According to DFT-r2SCAN, monoclinic actinium tantalum oxide AcTaO4 (P21/c, #14) has a lattice thermal conductivity along the most conductive direction at 600 K (BTE, r2SCAN) of 1.92 W m⁻¹ K⁻¹.